Calculated properties

amorphous TiO2, reaction Ti-O + H2O → Ti-OH + H-O of one molecule with one Ti-O bond, at one 1.82 Å bond picked for a low product, with the attacked Ti bonded to 5 O, and the leaving O to 2 Ti at an angle of 146° to the bond, with the molecule beside it, before it reacts by r2SCAN+rVV10 (remark: a learned potential made the glass; other bonds change too) => Bader charge on the attacked Ti atom 2.29 e, net atomic charge of the leaving O from Bader analysis -1.20 e, QTAIM charge of the molecule's O atom -1.31 e, Bader charge of the transferred hydrogen 0.68 e
V_O defect in amorphous In-Ga-Zn oxide, In/Ga/Zn = 1/2/1, model 3 (171 atoms/cell) by HISS + transition-state theory with r2SCAN prefactors (remark: a learned potential made the glass; not checked against measurements; the highest saddle's energy is only estimated; corrected for the glass's own relaxation) => log10 of the effective defect diffusivity in cm²/s at 100 °C, Fermi level at the conduction band minimum, including trapping at charge 0 -32.5, log10 of the effective defect diffusivity in cm²/s at 200 °C, Fermi level at the conduction band minimum, including trapping at charge 0 -25.9, log10 of the effective defect diffusivity in cm²/s at 300 °C, Fermi level at the conduction band minimum, including trapping at charge 0 -21.5, log10 of the effective defect diffusivity in cm²/s at 400 °C, Fermi level at the conduction band minimum, including trapping at charge 0 -18.5